formula & symmetry & theory & result \\
\hline
BaMgPtZn2 & No. 44 & r2SCAN & average Bader volume of Ba 26.1 Å³; average Bader volume of Mg 8.0 Å³; average Bader volume of Pt 32.5 Å³; average Bader volume of Zn 23.0 Å³ \\
Ag7TeSe3 & No. 8 & r2SCAN & average Bader volume of Ag 21.0 Å³; average Bader volume of Te 32.0 Å³; average Bader volume of Se 26.1 Å³ \\
IrGa3 & No. 63 & r2SCAN & average Bader volume of Ir 21.2 Å³; average Bader volume of Ga 14.3 Å³ \\
NbFeRuSn & No. 216 & r2SCAN & average Bader volume of Nb 13.9 Å³; average Bader volume of Fe 12.9 Å³; average Bader volume of Ru 18.4 Å³; average Bader volume of Sn 17.2 Å³ \\
Sc2Cu2Sn & No. 127 & r2SCAN & average Bader volume of Sc 11.5 Å³; average Bader volume of Cu 19.4 Å³; average Bader volume of Sn 27.4 Å³ \\
La6SbAs3Te2 & No. 12 & r2SCAN+rVV10 & average Bader volume of La 23.8 Å³; average Bader volume of Sb 43.4 Å³; average Bader volume of As 36.3 Å³; average Bader volume of Te 42.4 Å³ \\
NbCo & No. 62 & r2SCAN & average Bader volume of Nb 14.3 Å³; average Bader volume of Co 14.4 Å³ \\
ScZr2Co & No. 62 & r2SCAN & average Bader volume of Sc 13.1 Å³; average Bader volume of Zr 22.0 Å³; average Bader volume of Co 23.8 Å³ \\
RbZn2F6 & No. 162 & r2SCAN & average Bader volume of Rb 27.1 Å³; average Bader volume of Zn 8.0 Å³; average Bader volume of F 15.6 Å³ \\
TiRuRhSb & No. 119 & r2SCAN & average Bader volume of Ti 9.6 Å³; average Bader volume of Ru 17.5 Å³; average Bader volume of Rh 17.2 Å³; average Bader volume of Sb 17.6 Å³ \\
La2Mg3Ag & No. 25 & r2SCAN & average Bader volume of La 29.6 Å³; average Bader volume of Mg 20.8 Å³; average Bader volume of Ag 35.5 Å³ \\
Cr2Al & No. 139 & r2SCAN & average Bader volume of Cr 14.1 Å³; average Bader volume of Al 11.9 Å³ \\
NiV3O8 & No. 5 & r2SCAN+U & average Bader volume of Ni 12.1 Å³; average Bader volume of V 8.1 Å³; average Bader volume of O 19.2 Å³ \\
Sr6Y2Ga4O15 & No. 5 & r2SCAN & average Bader volume of Sr 17.1 Å³; average Bader volume of Y 12.1 Å³; average Bader volume of Ga 9.2 Å³; average Bader volume of O 15.9 Å³ \\
C15H14N3O2Pd & No. 2 & r2SCAN+rVV10 & average Bader volume of N 11.3 Å³; average Bader volume of H 6.3 Å³; average Bader volume of Pd 20.2 Å³; average Bader volume of C 10.2 Å³; average Bader volume of O 14.3 Å³ \\
VMn2Fe5 & No. 139 & r2SCAN & average Bader volume of V 10.2 Å³; average Bader volume of Mn 12.3 Å³; average Bader volume of Fe 12.8 Å³ \\